r2SCAN+rVV10 gives the etch step (*N)2(*NH)Si(NH2) + HF(g) + HF(g) → (*N)(*NH)SiF(NH2) + *NH + HF(g) (HF breaking the Si-N back bond (to *N), with a second HF as the proton's relay) on β-Si3N4(0001) with 6.0 NH2 and 6.0 NH per nm² (1.50 nm² cell) (remark: not checked against measurements; a better way to the gas may need less) an E_des of the gaseous product of 0.35 eV.
RPBE//r2SCAN+rVV10 predicts that the etch step (*C)3Si• + HF(g) → (*C)3SiF + H(g) (the dangling bond taking F from HF) on 4H-SiC(0001) with a single hydrogen atom chemisorbed on each first-layer Si atom (0.98 nm² cell) (remark: not checked against measurements; includes a rearrangement after desorption; on the hexagonally stacked one of this polytype's two terraces) has a desorption energy of the gas-phase product of -0.35 eV.
RPBE//r2SCAN+rVV10 gives the etch step *Al + *OH + HBr(g) → *Al-Br + H2O(g) (HBr turning OH into H2O) on hydroxylated α-Al2O3(0001), with 5.1 terminal OH and 5.1 bridging OH per nm² (1.37 nm² cell) (remark: not checked against measurements; a better way to the gas may need less; other bonds change too) a desorption energy of the gas-phase product of 0.30 eV.
rev-vdW-DF2//r2SCAN+rVV10 predicts that the etch step *PH2 + *PH → *P + PH3(g) (PH3 forming from PH2 and a neighbouring PH; once the site has reacted with 3 HCl) on clean GaP(110) surface (1.25 nm² cell) (remark: not checked against measurements; a better way to the gas may need less; the product's form varies between like surfaces) has a desorption energy of the gas-phase product of 0.87 eV.
HSE06-D3(BJ)//r2SCAN+rVV10 predicts that the reaction P(SiH3)3(g) + Cl* → P(SiH3)2* + SiH3Cl(g) (exchange with a surface group; the two bonds swap partners) at a surface Ge atom on Ge(001)-(2×1):Cl (2.56 nm² cell) (remark: not checked against measurements; includes a rearrangement after desorption) has a product desorption energy of -0.05 eV.
rev-vdW-DF2//r2SCAN+rVV10 predicts that the etch step *TaBr + *Br → TaBr2(g) (the Ta is an adatom, and takes Br from the terrace) on Ta(110) bearing 0.8 terrace Br per nm² (1.23 nm² cell) (remark: not checked against measurements; the open-shell product is less sure) has an E_des of the gaseous product of 5.98 eV.
ωB97M-V//r2SCAN+rVV10 with a CCSD(T) cluster correction predicts that the etch step (*O)2Si(OH)2 + HF(g) + HF(g) → (*O)SiF(OH)2 + *OH + HF(g) (HF breaking the Si-O back bond, with a second HF as the proton's relay) on amorphous SiO2 with 4.1 OH per nm² (at a site where one Si atom starts bonded to O at 1.60, O at 1.63, O at 1.64, O at 1.64 Å, 1.45 nm² cell) (remark: not checked against measurements; a better way to the gas may need less; one patch of a glass that a learned potential made; one site of one small amorphous model; the surface is metastable, as it has a lower form) has an E_des of the gaseous product of 0.25 eV.
HSE06-D3(BJ)//r2SCAN+rVV10 predicts that the reaction O-H* + O-Y(MeCp)2* → (O)2Y(MeCp)* + MeCpH (later ligand exchange; following O-H* + Y(MeCp)3 → O-Y(MeCp)2* + MeCpH; the grafted Y is bonded to one O and one OH of the surface) on bixbyite-phase Y2O3(111) with a hydroxyl coverage of 3.1 bridging OH per nm² (1.94 nm² cell) (remark: not checked against measurements) has a gaseous product desorption energy of 0.18 eV.
RPBE//r2SCAN+rVV10 predicts that the etch step *NbF3 + *F → NbF4(g) (the Nb is an adatom, and takes F from the terrace) on Nb(110) with 0.8 F per nm² on its terrace (1.23 nm² cell) (remark: not checked against measurements; the open-shell product is less sure) has an E_des of the gaseous product of 2.12 eV.
RPBE//r2SCAN+rVV10 gives the etch step *RuO3 + *F → RuO3F(g) (the Ru is an adatom, and takes F from the terrace) on Ru(10-10) bearing 1.1 terrace F per nm² (0.92 nm² cell) (remark: not checked against measurements; its electronic state is in doubt; r2SCAN+rVV10's magnetism here may be an artefact; the open-shell product is less sure) an E_des of the gaseous product of 5.23 eV.
rev-vdW-DF2//r2SCAN+rVV10 gives the reaction NH3(g) + CH3* → NH2* + CH4(g) (exchange with a surface group; the molecule's H atom bonds to the surface group's C atom, and the rest of the molecule stays on the surface) at a surface Ga atom on otherwise H-covered GaN(0001), strained by −1.5% in its plane (H on three top atoms in four, a neighbouring Ga bears H, 1.02 nm² cell) (remark: not checked against measurements; includes a rearrangement after desorption) a product desorption energy of -0.25 eV.